Calculated properties

Formula  Case  Method  Remark  min. principal electrode strain for lattice matching to the film (tensile > 0) [%]  Algebraically larger principal strain of the electrode made commensurate with the film (compression negative) [%]
a shorted capacitor of tetragonal (P4mm) PbZr0.5Ti0.5O3 (001) between Pt(001) electrodes  16 cation planes thick, ending in (Zr,Ti)O2 below and PbO above, ordered alloy, fcc Pt strained to fit the film, abrupt single-domain model  r²SCAN+rVV10  not checked against measurements  1.3  1.3